Simulation summary

Li2PbTa2O7 [I4/mmm]
functional: r2SCAN
calculated minimum direct band gap: 3.351 eV

MoSeTe [P6̄m2, No. 187]
functional: rVV10
calculated minimum direct band gap: 0.687 eV

YAlO₃ [I4/mcm, No. 140]
functional: PBE0@PBE
calculated minimum direct band gap: 6.294 eV

Al₄PAsSb₂ [Cm, No. 8]
functional: PBE+D3(BJ)
calculated minimum direct band gap: 0.498 eV

Y₂ScNbO₇ [Cm, No. 8]
functional: HSE06
calculated minimum direct band gap: 5.821 eV

Cd₃ZnS₄ [Cmmm, No. 65]
functional: r2SCAN
calculated minimum direct band gap: 0.754 eV

SnGeN₂ [Ima2, No. 46], +0.5% isotropic strain within the (001) plane
functional: PBE+D3
calculated minimum direct band gap: 1.480 eV

AlBN₂ [P6̄m2, No. 187], under 0.5 GPa
functional: PBE+D3(BJ)
calculated minimum direct band gap: 2.316 eV

Li₂TiWO₆ [R3, No. 146]
functional: PBE
calculated minimum direct band gap: 2.982 eV

K2Zn6O7 [P42/mnm], -2.4% biaxial strain in the (001) plane, other dimensions held
functional: HSE06@PBE
calculated minimum direct band gap: 2.676 eV

Pb₂TiSnO₆ [P4mm, No. 99], uniaxial strain ε = +2% along [110]
functional: PBEsol0
calculated minimum direct band gap: 4.196 eV

ZrSnS₃Se [P3m1, No. 156], under 1.5 GPa
functional: PBE0
calculated minimum direct band gap: 2.692 eV